DFT results

Task: estimate the PBE0-D3(BJ)//ωB97X-D3(BJ) result for the gas-phase dissociative electron attachment e⁻ + Ni(EtCp) → Ni + EtCp⁻ (remark: not checked against measurements).
Answer: 0 K thermochemical limit for the reaction 0.95 eV

Q: What does optB88-vdW//rev-vdW-DF2 give for the bond scission of adsorbed POF3 that gives PF3* and O* on molybdenum (110) (remark: not checked against measurements)?
A: The energy change of the surface reaction, each species adsorbed on its own is -1.28 eV.

Q: What does ωB97X-D3(BJ) give for gaseous TiO(OH)2 (name: dihydroxooxotitanium)?
A: The shortest Ti–O bond length (central atom to ligand) is 1.601 angstrom, the maximum Ti–O distance (central atom to ligand) is 1.832 angstrom, the smallest ∠(O–Ti–O) is 118 degrees and the maximum O–Ti–O valence angle is 123 degrees.

Q: What does r2SCAN-D4/SMD//B3LYP-D4 give for the aqueous cleavage of the Si-N bond of Si(OH)3-NH2 (a cluster model of silicon nitride) by water (helped by acetic acid) (3 extra explicit H2O, [etchant] = 1 M, associative alternative to the lowest pathway found) (remark: this method missed its lab check; ωB97M-V's Si-N barriers are far below those from measured etch rates)?
A: The maximum Gibbs energy rise from the reactants or any minimum to a later transition state at 25 °C is 16.6 kJ/mol.

Q: What does DFT-r2SCAN give for Pt3Ge2 (Cmcm) (relaxed using the r2SCAN functional, a the shortest axis and b the longest)?
A: The (ρ₀λ)_a, constant mean free path is 9.17 ×10⁻¹⁶ Ω m², the ρ₀λ product along b (constant mean free path approximation) is 16.6 ×10⁻¹⁶ Ω m², the product of bulk resistivity and electron mean free path for current along c, with constant mean free path is 16.4 ×10⁻¹⁶ Ω m² and the ρ·λ (constant-MFP model, with ρ taken as 3/Tr σ) is 13.0 ×10⁻¹⁶ Ω m².

Task: estimate the r2SCAN+rVV10 result for polar Pca21 HfO2 containing 12.5 Y atoms per 100 cation sites and 3.12 compensating vacancies per 100 O sites (dopants successively filling adjacent cation sheets normal to [001]) (unstrained Hf28Y4O62 supercell) (remark: a more distorted form of the stress-free polar phase is lower).
Answer: V per cation 33.78 Å3 and mean polar off-site displacement of the anion sublattice from fluorite 0.246 angstrom

Task: estimate the r2SCAN+rVV10 result for Ir_2 adsorbed on pristine rutile TiO2(110) (unreacted with the surface) (remark: this method missed its lab check; depends on the slab's thickness).
Answer: energy of the heaped or upright form less the flat-lying form 1.41 eV

Task: estimate the transition-state theory on optB88-vdW//r2SCAN+rVV10 result for the reaction [C5H14NSi]* + HfCpCl3 → Cl* + [C5H14NSi]Hf(C5H5)Cl2* (HfCpCl3 = trichloro(cyclopentadienyl)hafnium) at a full inhibitor layer of (dimethylamino)trimethylsilane (bound by SiMe3(NMe2) → SiC5H14N* + ½ H2; 1.9 per nm²) on clean Ru(0001) surface (cell footprint 1.57 nm², gas pressure set to 10 Pa) (remark: not checked against measurements; an unconfirmed saddle; the product can fall back, so it assumes a further step that takes 1 s; with estimated vibrations).
Answer: common logarithm of the net per-site reaction rate in s⁻¹ at 150 °C, competition from other reactions ignored -14.0, common logarithm of the net per-site reaction rate in s⁻¹ at 250 °C, competition from other reactions ignored -14.1 and common logarithm of the net per-site reaction rate in s⁻¹ at 350 °C, competition from other reactions ignored -14.2

Q: What does ωB97M-V//ωB97X-D3(BJ) give for gaseous Al(SiCl3)Cl2 (name: dichloro(trichlorosilyl)aluminium)?
A: The Al 3p component of the MO hosting the attached electron after geometry relaxation of the anion is 37 %, the Al 3s component of the MO hosting the attached electron after geometry relaxation of the anion is 26 %, the Cl 3p component of the MO hosting the attached electron after geometry relaxation of the anion is 19 %, the Si 3s component of the MO hosting the attached electron after geometry relaxation of the anion is 5 %, the fraction of the relaxed anion's excess-electron orbital outside the occupied free-atom shells is 9 % and the root-mean-square (RMS) radius of the orbital occupied by the extra electron in the geometry-optimized anion is 2.2 angstrom.

Q: What does transition-state theory on rev-vdW-DF2//r2SCAN+rVV10 give for the reaction Ru(dmbd)(CO)2* + H2 → Ru(dmbd)(CO)2(H2) (which leaves the surface) on amorphous Al2O3 with 7.2 OH sites per square nanometer on which Ru(dmbd)(CO)3 has released CO to leave adsorbed Ru(dmbd)(CO)2 (cell footprint 1.11 nm², gas pressure set to 10 Pa) (remark: not checked against measurements; one patch of a glass that a learned potential made; the slab has a lower form)?
A: The Ea(from adsorbed state, 250 °C) in the Arrhenius rate law is 0.74 eV, the log10 of the rate constant from the adsorbed state in s⁻¹ at 250 °C is 4.7, the log10(k_rev/s⁻¹) at 250 °C is 9.2 and the log10 of the reactive sticking coefficient at 250 °C is -7.7.

Task: estimate the r2SCAN + spin-orbit coupling result for BiCuCa (P63/mmc) (cell and coordinates from the r²SCAN meta-GGA) (remark: without dispersion, so weakly bound layers or chains may lie too far apart; its Fermi surface is small, so slight doping could change this greatly; it has a gap, or nearly one, in some functional, so may be no metal).
Answer: (ρ₀λ)_a, constant mean free path 180 ×10⁻¹⁶ Ω m², product of bulk resistivity and electron mean free path for current along c, with constant mean free path 816 ×10⁻¹⁶ Ω m² and ρ·λ (constant-MFP model, with ρ taken as 3/Tr σ) 243 ×10⁻¹⁶ Ω m²

Task: estimate the optB88-vdW//rev-vdW-DF2 result for atomic H adsorbed on Sc/Si-terminated ScSi(010) (axes c < a < b) (remark: the same calculation in rev-vdW-DF2 missed its lab check).
Answer: ΔEf (vs. H2(g)) -0.41 eV

Q: What does HSE06-D3(BJ)//r2SCAN+rVV10 give for the reaction Zr(C2H5)3* + F* + C2H6(g) → Zr(C2H5)4* + HF(g) at a top Zr atom (originally bonded to already come out onto the surface, 6.4 Å from its site, and has 6 F) on fluorinated m-ZrO2(-111), F areal density 18.0 × 10¹⁴ cm⁻² (rebuilt surface geometry, in-plane cell area 1.33 nm²) (remark: not checked against measurements; includes a rearrangement of the surface; the surface has many rebuilt forms, and lower ones may exist; the surface is metastable, as it has a lower form)?
A: The reaction energy ΔE for taking up the ligand is 2.62 eV.

Q: What does scalar-relativistic CCSD(T) give for a neutral K atom interacting with a neutral Pd atom in vacuum (pair energy minus the sum of the isolated-atom energies, lowest state found) (remark: not checked against measurements)?
A: The interaction potential at an internuclear distance of 0.7 Å is 533.0 eV, the interaction potential at an internuclear distance of 0.8 Å is 311.8 eV, the interaction potential at an internuclear distance of 0.9 Å is 187.6 eV, the interaction potential at an internuclear distance of 1 Å is 116.7 eV, the interaction potential at an internuclear distance of 1.1 Å is 74.41 eV and the interaction potential at an internuclear distance of 1.2 Å is 47.84 eV.

Q: What does LC-ωPBE-D3(BJ)/SMD//B3LYP-D4 give for attack by two HF(aq) on the SiN_x model cluster Si(OH)3-N(SiH3)2 with rupture of the Si–N bond (3 more waters included explicitly, 1 mol dm⁻³ etchant with its components already associated, proceeds associatively, not by the lowest path found) (remark: this method missed its lab check; ωB97M-V's Si-N barriers are far below those from measured etch rates)?
A: The maximum Gibbs energy rise from the reactants or any minimum to a later transition state at 25 °C is 72.1 kJ/mol.

Task: estimate the rev-vdW-DF2 result for the reaction SiH3CH3* → CH3* + SiH3* on Si/Ti-terminated Ti5Si3(0001) (remark: not checked against measurements; the program warned about an electronic state).
Answer: energy change of the surface reaction, each species adsorbed on its own -0.60 eV